Computed values

YCuMnGe<sub>2</sub> in I-4m2, no. 119 by HISS -> volume 18.0 Å³/atom
zinc-blende GaN in F-43m, -1.6% biaxial strain in the (001) plane by WC -> energy relative to the unstrained cell 5.217 meV/atom, mean in-plane stress, positive in tension -4.209 GPa
rock-salt InTe, -3% uniaxial strain along [111], other dimensions held by CHGNet 0.3.0 (machine-learned potential) -> lowest optical phonon at the zone centre (negative if imaginary) 20.56 cm⁻¹
Na<sub>2</sub>PtI<sub>6</sub> in R-3, no. 148, +3% uniaxial strain along [11-20], other dimensions held by HSE06+D3(BJ) -> calculated band gap 1.62 eV